r²SCAN run on trigonal Hf6CoSe2 [P31m] finished: electronic density of states near the Fermi level (within about 0.4 eV) = 0.544 states/eV per atom
r²SCAN run on orthorhombic RhPt2ZnO6 [Cmmm], Cu_Pt center, 1 in 6 finished: electronic density of states near the Fermi level (within about 0.4 eV) = 0.197 states/eV per atom, DOS spin polarization near E_F = -36.07 %
r²SCAN run on hexagonal Cr3GaC2 [P6_3/mmc], V_C^0 center, 48-atom cell finished: electronic density of states near the Fermi level (within about 0.4 eV) = 0.486 states/eV per atom, DOS spin polarization near E_F = 42.36 %, total magnetization of the cell = 40.83 μB, maximum site-projected spin moment = 2.434 μB
HSE12 run on tetragonal V3Cr2 [I4/mmm] finished: electronic density of states near the Fermi level (within about 0.4 eV) = 0.859 states/eV per atom
GAM run on HfNbNiSi2 [C2/m], Mn substituting for Ni, 1 in 6 finished: electronic density of states near the Fermi level (within about 0.4 eV) = 0.521 states/eV per atom
GGA-PBEsol run on trigonal TaNb6MoC4 [P3m1], V_Nb^0 center (site 5 of 6), 48-atom cell finished: electronic density of states near the Fermi level (within about 0.4 eV) = 0.491 states/eV per atom
GGA-PBEsol run on orthorhombic Sc4BiSe3 [Pmmm], Sc_Bi^0 center, 32-atom cell finished: electronic density of states near the Fermi level (within about 0.4 eV) = 0.674 states/eV per atom
HSE run on cubic Y6In2CO [Fm-3m], C_i^0 center, 30-atom cell finished: electronic density of states near the Fermi level (within about 0.4 eV) = 0.350 states/eV per atom
DFT-LDA run on W3VS4Se4 [P3m1], neutral Se vacancy (site 3 of 4), 36-atom cell finished: electronic density of states near the Fermi level (within about 0.4 eV) = 0.242 states/eV per atom, DOS spin polarization near E_F = -4.17 %, total magnetization of the cell = 1.557 μB, maximum site-projected spin moment = 0.459 μB
GGA-PBEsol run on hexagonal LaNiGa [P6_3/mmc], V_Ni^0 center, 24-atom cell finished: electronic density of states near the Fermi level (within about 0.4 eV) = 0.976 states/eV per atom
TPSS run on hexagonal Hf6RuAl2 [P-62m] finished: electronic density of states near the Fermi level (within about 0.4 eV) = 0.955 states/eV per atom
GGA-PBEsol run on monoclinic BaAu3Ge [C2/m] finished: electronic density of states near the Fermi level (within about 0.4 eV) = 0.383 states/eV per atom
r²SCAN run on orthorhombic Zr2Se [Cmcm] (remark: doubtful: the average over energy may be far from the value at the Fermi level itself, and can even change the other way) finished: electronic density of states near the Fermi level (within about 0.4 eV) = 0.559 states/eV per atom
r²SCAN run on tetragonal Sr3LaPd4 [P4/mmm], Sr_i^0 center, 32-atom cell finished: electronic density of states near the Fermi level (within about 0.4 eV) = 0.403 states/eV per atom
r²SCAN run on orthorhombic BaNiGe [Pnma], Sb_Ge center, 1 in 8 finished: electronic density of states near the Fermi level (within about 0.4 eV) = 0.551 states/eV per atom
AM05 run on monoclinic BaSrMgGa2As4 [Cm] finished: electronic density of states near the Fermi level (within about 0.4 eV) = 0.159 states/eV per atom
GGA-PBEsol run on Sn5Ge7 [P-4m2], In substituting for Ge (site 4 of 4), 1 in 14 finished: electronic density of states near the Fermi level (within about 0.4 eV) = 0.161 states/eV per atom
HISS run on ScPtZn [Cmcm], neutral Pt interstitial, 36-atom cell finished: electronic density of states near the Fermi level (within about 0.4 eV) = 0.347 states/eV per atom
r²SCAN run on hexagonal Sc2Ru12P7 [P-6], Cl_P center (7-fold site), 1 in 14 finished: electronic density of states near the Fermi level (within about 0.4 eV) = 0.402 states/eV per atom
HSE12s run on rhombohedral WTi2Si2C5 [R3m], B_C center (site 3 of 5), 1 in 20 finished: electronic density of states near the Fermi level (within about 0.4 eV) = 0.132 states/eV per atom
GGA-PBEsol run on Cr2GaSe4 [Fd-3m] finished: electronic density of states near the Fermi level (within about 0.4 eV) = 0.363 states/eV per atom, DOS spin polarization near E_F = 16.00 %, maximum site-projected spin moment = 2.975 μB
GGA-PBEsol run on FeCoPdNi [P4mm], Mn substituting for Fe, 1 in 8 finished: electronic density of states near the Fermi level (within about 0.4 eV) = 1.073 states/eV per atom, DOS spin polarization near E_F = -64.53 %, total magnetization of the cell = 45.42 μB, maximum site-projected spin moment = 3.288 μB
HISS run on tetragonal WZnAl2 [I-4m2], Zn_W^0 center, 36-atom cell finished: electronic density of states near the Fermi level (within about 0.4 eV) = 0.135 states/eV per atom
DFT-LDA run on hexagonal Hf6AlAs2 [P-62m] finished: electronic density of states near the Fermi level (within about 0.4 eV) = 0.398 states/eV per atom